DFT results

formula, space group, system, method, remark, result
gas-phase DI channel e⁻ + SiBr3I → 2e⁻ + SiBr2I⁺ + Br, -, -, B2GP-PLYP-D3(BJ)//ωB97X-D3(BJ), not checked against measurements, thermochemical onset at 0 K 11.07 eV
a-SiO2 (4.1 OH/nm²), -, "reaction O-H* + HfCp2Cl2 → O-Hf(C5H5)Cl2* + CpH (HfCp2Cl2 = dichlorobis(cyclopentadienyl)hafnium), 1.45 nm² cell", optB88-vdW//r2SCAN+rVV10, r2SCAN+rVV10 missed its lab check on barriers; a higher saddle may lie on the way; one patch of a glass that a learned potential made; the slab has a lower form, saddle-point energy relative to the isolated reactants -0.09 eV
one Au atom on free-standing pristine monolayer 1T-HfSe2, -, -, RPBE on r2SCAN+rVV10 geometries, not checked against measurements, penetration barrier through the sheet from the landing site 1.65 eV; through-plane migration barrier across the sheet from the deepest site 1.67 eV
trigonally bonded (sp²) a-BN, -, "one Ar atom, at one cell's lowest site, centred 2.79 Å from the nearest atom of the undisturbed glass, closest contact Ar to N 2.97 Å", r2SCAN on r2SCAN+rVV10 geometries, not checked against measurements; the glass is a bond-switching model, "dissolution energy (referenced to the free gas, negative if favorable) 0.35 eV"
"aqueous YCl2(H2O)-OY(OH)2(H2O) + HF2⁻ reaction (Y–O cleavage, Y2O3 cluster model)", -, "3 further explicit waters, etchant at 1 mol/L, a path on which the metal first binds the new group", PBE0-D3(BJ)/SMD//B3LYP-D4, "this method missed its lab check; includes the metal's uptake of water; the metal may hold too few waters; forms with a further bridge, which can be much lower, were left out", "relative Gibbs energy of IM3 (bond unbroken, new non-aqua ligand on the metal center, separated reactants = 0, 25 °C) -110.3 kJ mol⁻¹; ΔG(TS4) vs. separated reactants (Y–O cleavage, 25 °C) -97.9 kJ mol⁻¹; ΔG(separated reactants → product complex) at 25 °C -102.9 kJ mol⁻¹"
amorphous indium gallium zinc oxide with an atomic ratio of In:Ga:Zn = 2:1:3, -, "Ga atom (bonded to 4 O; 2.54 Å from the defect) at interstitial H (charge -1; as a hydroxyl; nearest metals Zn at 2.4 Å, Ga at 2.5 Å, In at 2.7 Å, In at 2.7 Å and In at 2.7 Å)", r2SCAN, "not checked against measurements; a learned potential made the glass; metals trap two of the electrons, and in HSE06 such forms are almost never as stable as charge +1; includes a lasting rearrangement of the glass; without the cell's charged background, about 0.2 eV higher per unit of positive charge; with the core hole its sign may differ", initial-state chemical shift of the Ga 1s binding energy from its mean in the defect-free film -0.20 eV; change in the atom's initial-state Ga 1s binding energy on introducing the defect -0.07 eV
three-step Rh(EtCp)(chd)/O2/CH3OH thermal ALD process for Rh on Rh(111), -, "doses: 10 Pa for 2 s then 100 Pa for 10 s then 100 Pa for 10 s, with 5 s purges, chd: 1,3-cyclohexadiene", a mean-field microkinetic model on r2SCAN+rVV10//rev-vdW-DF2 (worse than guessing on published processes), "this model missed its lab check; the model has no sink for the precursor's carbon, so any that stays limits growth; the slab's lower magnetic state isn't used; no growth of Rh, with solid C favoured; that may be false, as this functional puts deposition too far uphill", net Rh deposition per ALD cycle at 100 °C 0.00 atoms/nm²
the gas-phase dissociative ionization e⁻ + SbOF3 → SbOF2⁺ + F + 2 e⁻, -, -, B2GP-PLYP-D3(BJ)//ωB97X-D3(BJ), not checked against measurements; a ground state's spin is unsure, thermochemical onset at 0 K 14.82 eV
rutile modification of TiO2, -, "(111) film at +2% biaxial strain, space group C2, the ideal rutile cell's axes a ≤ b, single domain at 0 K and fixed strain", r2SCAN+rVV10 with PBEsol's Born charges and ε∞, this method missed its lab check; functionals give different space groups; undoped rutile TiO2 comes out much too soft, mean zero-frequency dielectric permittivity ε(0) 344; static relative permittivity along the film normal 227; static dielectric constant ε0 in the a direction 243; b-axis static dielectric constant 243; static εr along c 550
Ga2O3 in the amorphous state, -, "O atom (bonded to 3 Ga at 1.85 to 1.94 Å), defect-free, quenched sample 3", LAK on r2SCAN geometries, such values missed their lab check; a learned potential made the glass, nuclear quadrupole coupling constant C_Q of ¹⁷O 4.48 MHz
rhombohedral ZnInGaO4 (indium gallium zinc oxide), R3m, "Sc-on-In substitution (ScIn), ordered model, neutral, 1e20 defects/cm³, averaged over directions", r2SCAN + T-matrix and Boltzmann transport, "this method missed its lab check; the real, disordered material conducts heat much less well", "thermal conductivity (lattice part, 200 K) 40.0 W m⁻¹ K⁻¹; thermal conductivity (lattice part, 400 K) 16.5 W m⁻¹ K⁻¹; thermal conductivity (lattice part, 600 K) 10.5 W m⁻¹ K⁻¹"
reaction B2* → 2 B* on Al-terminated γ-TiAl(110), -, -, harmonic transition-state theory on rev-vdW-DF2, "this method missed its lab check on barriers; the saddle has no imaginary mode on a rigid slab; the barrier may be too low, as DFT didn't follow the whole path", "log10(kf/s⁻¹) at 200 °C -3.1; log10(kf/s⁻¹) at 300 °C -0.3; log10(kf/s⁻¹) at 400 °C 1.7; common logarithm of the rate constant of the back reaction in s⁻¹ per site, at 300 °C and unit coverages 7.4"
*AlH(CH3) → *Al(CH3) + *H on the Al/Ir-terminated IrAl(110) facet, -, -, optB88-vdW//rev-vdW-DF2, the same calculation in rev-vdW-DF2 missed its lab check; a bond is so stretched that an adsorbate may be little more than its pieces, energy barrier for the surface reaction from the adsorbed initial state 0.18 eV
gaseous MoO2H2, -, name: dihydridodioxomolybdenum, binary-encounter-Bethe (BEB) theory on Hartree-Fock orbitals with an ωB97M-V threshold, not checked against measurements; Hartree-Fock's electronic state may differ from DFT's, Maxwellian EII rate coefficient at kT_e = 2 eV 5.7e-17 m³/s; Maxwellian EII rate coefficient at kT_e = 3 eV 7e-16 m³/s; Maxwellian EII rate coefficient at kT_e = 5 eV 6.2e-15 m³/s; Maxwellian EII rate coefficient at kT_e = 10 eV 4e-14 m³/s
Si(CH3)2(OH)(a) → Si(CH3)2(a) + OH(a) on the tungsten (110) surface, -, -, rev-vdW-DF2, not checked against measurements, "energy change of the surface reaction, each species adsorbed on its own -0.12 eV"
gaseous tantalum pentaiodide (TaI5), -, "Ta atom (bonded to 5 I), isolated molecule", HSE06 ΔSCF on r2SCAN+rVV10 geometries, "its lab check passed, but lacked some of these elements; its calibration, in a metal, may not carry over; less sure for a transition metal in a compound", vacuum-referenced Ta 4f7/2 core-level binding energy calibrated against one experimental peak 32.25 eV
reactant complex of the gas-phase reaction Hf(N(CH3)2)3Cp + SiH3NHSiH3 → Hf(N(SiH3)2)(N(CH3)2)3 + CpH, -, singlet; second reactant: a molecular model of an imide bridge; surface modeled: silicon nitride, ωB97X-D3(BJ), -, molar entropy at 298 K and 1 bar referenced to the isolated reactants -193.0 J/(mol K); sum of Hirshfeld charges on the atoms of the first reactant 0.10 e
gas-phase ion-pair formation e⁻ + MgCp(NHMe) → Mg(NHMe)⁺ + Cp⁻ + e⁻, -, -, ωB97M-V//ωB97X-D3(BJ), not checked against measurements, thermochemical onset at 0 K 8.75 eV
the 180° domain wall on (010) in polar orthorhombic (Pca21) HfO2, -, "with the tetragonal pattern reversed and the polar layers shifted by half a cell, strained across the polar axis by 0% along a and -1.5% along b", r2SCAN+rVV10, not checked against measurements; the cell's two walls differ, "areal energy density of the domain wall 298.1 mJ/m²; DW motion barrier for a uniform one-step displacement of the whole wall, O confined to its cation tetrahedron 612.8 mJ/m²; threshold electric field for barrierless motion of the entire domain wall at 0 K (O stays in its cation tetrahedron) 49 MV/cm"
amorphous In-Ga-Zn oxide (In:Ga:Zn = 5:1:6), -, "In atom (bonded to 5 O; to 6 O without the defect; 2.66 Å from the defect) at an O vacancy (charge 0; the missing O was bonded to 2 In, 1 Ga and 1 Zn; nearest metals Ga at 1.6 Å, In at 1.8 Å, Zn at 2.3 Å, In at 2.7 Å and In at 3.5 Å)", r2SCAN, not checked against measurements; a learned potential made the glass; with the core hole its sign may differ, initial-state chemical shift of the In 1s binding energy from its mean in the defect-free film -0.10 eV; change in the atom's initial-state In 1s binding energy on introducing the defect 0.02 eV
amorphous indium gallium zinc oxide with an atomic ratio of In:Ga:Zn = 2:2:1, -, "Ga atom (bonded to 4 O; to 5 O without the defect; 3.73 Å from the defect) at interstitial H (charge -1; as H on metal; nearest metals Ga at 1.6 Å, Ga at 2.4 Å, Zn at 2.5 Å, Zn at 3.0 Å and In at 3.5 Å)", r2SCAN, "not checked against measurements; a learned potential made the glass; usually not the lowest form at this charge; includes a lasting rearrangement of the glass; without the cell's charged background, about 0.2 eV higher per unit of positive charge; with the core hole its sign may differ", initial-state chemical shift of the Ga 1s binding energy from its mean in the defect-free film -0.40 eV; change in the atom's initial-state Ga 1s binding energy on introducing the defect -0.21 eV
gaseous RuOF2, -, 10 Pa in 100 Pa of N2, unimolecular rate theory on ωB97M(2)//PBE0-D3(BJ), "the same calculation in ωB97M-V missed its lab check on main-group rates; the fastest channel needs a change of spin, so may be far slower; a ground state's spin is unsure", "log k upper limit (base 10, k in s⁻¹) for total one-step unimolecular decomposition at 100 °C -43.4; log k upper limit (base 10, k in s⁻¹) for total one-step unimolecular decomposition at 200 °C -31.6; log k upper limit (base 10, k in s⁻¹) for total one-step unimolecular decomposition at 300 °C -23.9; log k upper limit (base 10, k in s⁻¹) for total one-step unimolecular decomposition at 400 °C -18.6"
CH3C(O)CHC(O)CO(ads) on Cu(111), -, -, RPBE//rev-vdW-DF2, the same calculation in rev-vdW-DF2 missed its lab check, "energy of formation from CH4(g), H2O(g) and H2(g) 9.69 eV"
gaseous Mo((CH3)3CNH)Cl4, -, -, ωB97M-V//ωB97X-D3(BJ), -, GS spin multiplicity 2
cyclo[CH(O)CHCHCHCH] adsorbed on Mo(110), -, -, optB88-vdW//rev-vdW-DF2, the same calculation in rev-vdW-DF2 missed its lab check, "energy of formation from H2O(g), CH4(g) and H2(g) 3.36 eV"
bare TiN(100), -, "surface Ti atom (bonded to 5 N, and to Cl of the adsorbate; 0.1 Å below the adsorbate-free surface's top heavy atom; one of 3 alike) beside intact adsorbed Si(nPr)Cl3, coverage 0.86 per nm²", r2SCAN on r2SCAN+rVV10 geometries, "at best metastable, as a reacted form is lower; a bond of the surface opens", Q_Bader of Ti (ground state) 1.84 e; Bader charge of Ti with the core hole (hole charge included) 1.46 e; initial-state ΔBE(Ti 2p3/2) range across like atoms (max − min) 0.06 eV
gas-phase dissociative ionization e⁻ + GaMe2(iPr) → GaMe2⁺ + iPr + 2 e⁻, -, -, ωB97M-V//ωB97X-D3(BJ), not checked against measurements, thermochemical onset at 0 K 8.69 eV
perovskite SrZrO3, -, "(001) film at -1% biaxial strain, space group P21/m, pseudocubic axes a ≤ b, single domain at 0 K and fixed strain", r2SCAN+rVV10 with PBEsol's Born charges and ε∞, not checked against measurements, mean zero-frequency dielectric permittivity ε(0) 32.5; static relative permittivity along the film normal 36.6; static dielectric constant ε0 in the a direction 28.9; b-axis static dielectric constant 31.9; static εr along c 36.6
organosilicate glass (SiCOH) with CH3/Si = 1/3 (Si30C10O55H30 model), -, "one Kr atom, at one cell's bottleneck, in a ring of 12 Si and 12 O atoms, centred 1.58 Å from the nearest atom of the undisturbed glass, closest contact Kr to H 2.65 Å", r2SCAN+rVV10, not checked against measurements; the glass is a bond-switching model, "Ea for permeation (highest transition state on the easiest route through the glass vs. the free gas) 0.63 eV; overall diffusion barrier along the optimal minimum-energy path (MEP) through the glass, referenced to the lowest-energy site 0.94 eV; ZPE correction to the activation energy of permeation 0.01 eV"
gas-phase reaction ReI → Re + I, -, -, a collision-limit estimate on ωB97M(2)//PBE0-D3(BJ), not checked against measurements; a ground state's spin is unsure, upper limit of log10 k∞ (k∞ in s⁻¹) at 200 °C -8.5; upper limit of log10 k∞ (k∞ in s⁻¹) at 300 °C -4.6; upper limit of log10 k∞ (k∞ in s⁻¹) at 400 °C -1.8
gas-phase dissociative electron attachment e⁻ + NiCp2 → NiCp + Cp⁻, -, -, PBE0-D3(BJ)//ωB97X-D3(BJ), not checked against measurements, thermochemical onset at 0 K 1.75 eV
Ni replacing Si at the Σ11 (113)[1-10] STGB in fluorite-structure CoSi2, -, one solute atom per 0.94 nm², RPBE, not checked against measurements, "minimum segregation energy over all sites, relative to a substitutional site in bulk CoSi2 (negative if bound) -1.26 eV"